Simulation summary

formula & symmetry & system & theory & remark & mean electron mass [m_e] & experiment \\
\hline
BaSrTiPbO6 & Pmm2 & +1.6% biaxial strain in the (001) plane & DFT (r2SCAN) & - & 0.46 & - \\
cubic perovskite BTO & - & - & WC & - & 0.56 & BaTiO3 (P4mm): electron mass 6.5 m_e \\
ilmenite-type nickel(II) titanate & - & - & DFT (PBE) & doubtful & 2.50 & - \\
tetragonal NaLaTi₂O₆ (sodium lanthanum titanate) & P4/mmm, #123 & - & LDA (VWN) & doubtful & 0.61 & - \\